First-principles data

sapphire (aluminium oxide), H interstitial adjacent to an Al-site vacancy (H<sub>i</sub>–V<sub>Al</sub>), most stable configuration of each charge state by DD-r2SCAN (remark: the supercell may bias an open shell's anisotropy; not checked against measurements) => slope of defect formation energy vs. (001) biaxial tensile strain, charge state -1, Fermi level at VBM -140 meV/%, strain sensitivity of the defect formation energy under [100] uniaxial tensile stress, signed minimum over orientations (q = -1, Fermi level at VBM) -55 meV/%, maximum strain derivative of the defect formation energy over orientations, uniaxial tension along [100], charge state -1, Fermi level at the VBM -41 meV/%